{"formula": "SiO2 (amorphous, 4.1 surface OH per nm²)", "case": "C atom (in C4H10OSi; bonded to 3 H and O) of the adsorbed product of the step O-H* + O-Si(nPr)(OMe)2* → (O)2Si(nPr)(OMe)* + MeOH (earlier: Si(nPr)(OMe)3 binds at O-H and loses OMe as MeOH), at a coverage of 0.69/nm²", "xc": "r2SCAN ΔSCF on r2SCAN+rVV10 geometries", "remark": "not checked against measurements; one small patch, and a learned potential made the glass; the surface is metastable, as it has a lower form; the product may have lower forms", "core-level C 1s binding-energy shift (relative to C bonded to 3 H and O in gaseous Si(nPr)(OMe)3) [eV]": 0.19, "initial-state part of the C 1s shift (relative to C bonded to 3 H and O in gaseous Si(nPr)(OMe)3) [eV]": 0.80, "final-state (screening) part of the C 1s shift (relative to C bonded to 3 H and O in gaseous Si(nPr)(OMe)3) [eV]": -0.61}
{"formula": "HfO2(-111) (monoclinic, hydroxylated, 2.3 terminal OH nm⁻² + 2.3 bridging OH nm⁻²)", "case": "C atom (in C5H9O2; bonded to 3 H and C; one of 3 alike) of reacted tBuCOOH (split into C5H9O2 (on Hf) and H (on O)), at a coverage of 0.76/nm²", "xc": "PBEsol ΔSCF on r2SCAN+rVV10 geometries", "remark": "not checked against measurements; other products may be lower", "core-level C 1s binding-energy shift (relative to C bonded to 3 H and C in gaseous tBuCOOH) [eV]": -0.49}
{"formula": "Ru(0001) slab with an ordered (2×2) overlayer of O adatoms in threefold hcp positions (¼ monolayer)", "case": "C atom (bonded to 2 H, N and C) of intact adsorbed BuNH2, at a coverage of 0.99/nm²", "xc": "RPBE ΔSCF on r2SCAN+rVV10 geometries", "remark": "not checked against measurements", "core-level C 1s binding-energy shift (relative to C bonded to 2 H, N and C in gaseous BuNH2, after adding the adsorbate-free surface's work function) [eV]": -0.54}